With HSE06 on r2SCAN geometries, we obtain for an In atom (neighbours O at 2.06, 2.10, 2.12, 2.14 and 2.32 Å; nearest metal In at 3.16 Å; 2.47 Å from the defect) at an O vacancy (charge +2; the missing O was bonded to 3 In; nearest metals In at 2.3 Å, In at 2.5 Å, In at 2.8 Å, In at 3.2 Å and In at 3.2 Å) in a-InZnO (In:Zn = 5:1) (remark: such values missed their lab check, which had only other elements; a learned potential made the glass) a quadrupole coupling C_Q of ¹¹⁵In of 175 MHz and a field-gradient asymmetry η of 0.71.